DFT results

compound  symmetry  method  wavelength of the dip in reflectivity [nm]  dip reflectivity R<sub>dip</sub> [%]
CaNiAl6  P4/mmm  r²SCAN  630  49
Al<sub>5</sub>Co<sub>2</sub>CuTi<sub>2</sub>  P4/mbm, No. 127  r²SCAN  510  49
BaCa<sub>2</sub>SrZn  P4/mmm, No. 123  r²SCAN  550  51
CuRhTi<sub>4</sub>  P4/mmm, No. 123  r²SCAN  400  43
Zr2NiPdAu2In2  P-4m2  r²SCAN  580  42
ordered LaGa<sub>0.5</sub>Al<sub>1.5</sub>  Pmm2, No. 25  r²SCAN  580  46
ordered Hf<sub>0.5</sub>Ti<sub>0.5</sub>Pd<sub>2</sub>  C2/m, No. 12  r²SCAN  690  41
Ge<sub>2</sub>HfZn  P4/nmm, No. 129  r²SCAN  490  51